DFT results

Within r²SCAN, Fe2BiO [I41/amd] is found to have a maximum local moment m_max of 2.88 Bohr magnetons, a magnetic polarization J of 0.00 T, a magnitude of the spin polarisation P at the Fermi energy of 0.00 % and an energy by which FM order is favored over the best competing order of -88 meV per magnetic atom.
Within r²SCAN+U, MoWO4 [Cmmm, no. 65] is found to have a maximum local moment m_max of 1.74 Bohr magnetons, a magnetic polarization J of 0.66 T and an energy by which FM order is favored over the best competing order of 18 meV per magnetic atom.